Computed values

ordered InP0.4As0.6 (space group Imm2, No. 44); LAK (remark: doubtful: it includes the strain energy of another functional's geometry); formation energy: -0.4 eV atom⁻¹
Hf2 P2 S1 (space group P-3m1, No. 164); PET-OMat-S (machine-learned potential); formation energy: -0.8 eV atom⁻¹
Al1 B3 Cr1 (space group Cm, No. 8); DFT-PBE (remark: doubtful: it includes the strain energy of another functional's geometry); formation energy: -0.1 eV atom⁻¹
Ge2 N4 Sn1 (space group Imma, No. 74); DFT (LDA); formation energy: -0.2 eV atom⁻¹
Al2 N6 Sc1 Y3 (space group C2, No. 5); PET-OMat-S (machine-learned potential); formation energy: -1.4 eV atom⁻¹
ordered GaAlSi0.5Ge0.5O5 (space group P1, No. 1); DFT-PBEsol (remark: doubtful: it includes the strain energy of another functional's geometry); formation energy: -2.3 eV atom⁻¹
Ti3TaNi2Al6 (space group P2/m); DFT-PBEsol; formation energy: -0.4 eV atom⁻¹
clausthalite (lead(II) selenide); SCAN (remark: doubtful: it includes the strain energy of another functional's geometry); formation energy: -0.6 eV atom⁻¹ [measured: formation enthalpy -102.93 kJ/mol]